{"formula": "Ti6Ga2N", "sg": "P4/mmm", "xc": "r2SCAN", "calculated density [g/cc]": 5.48, "ΔE vs. competing phases [meV atom⁻¹]": 54, "cohesive energy of the solid [eV per atom]": 5.04, "DOS at the Fermi level [per eV per atom]": 0.80}
{"formula": "Tb₃Pt₄Ga₇", "sg": "C2/m, #12", "xc": "r2SCAN", "volume [A^3/atom]": 18.2}
{"formula": "SrTi₂Nb₂O₆", "sg": "P4/mmm, #123", "xc": "r2SCANh", "calculated band gap [eV]": 0.00}
{"formula": "Au₃In₂Ga", "sg": "Cmcm, #63", "xc": "r2SCAN", "calculated density [g/cc]": 12.27, "ΔE vs. competing phases [meV atom⁻¹]": 33, "cohesive energy of the solid [eV per atom]": 3.21, "DOS at the Fermi level [per eV per atom]": 0.29}
{"formula": "ScAlO3", "sg": "R-3", "xc": "r2SCAN", "total (electronic + ionic) dielectric constant": 14.8}
{"formula": "Rh₄Zn₃As", "sg": "P4/mmm, #123", "xc": "r2SCAN", "E_form [eV per atom]": -0.48}
{"formula": "Bi₂Te", "sg": "P3̄m1, #164", "xc": "HSE06", "volume [A^3/atom]": 35.5}
{"formula": "Mn₂Pd₄AlSn", "sg": "R3̄m, #166", "case": "(011̄5) slab", "xc": "r2SCAN", "surface energy per unit area [J/m²]": 1.37}